DFT (LDA) run on Rh3IrAl4 in P4/mmm, no. 123, biaxially strained by +2% in the (110) plane finished: density of states within about 0.2 eV of the Fermi energy = 0.349 states/eV per atom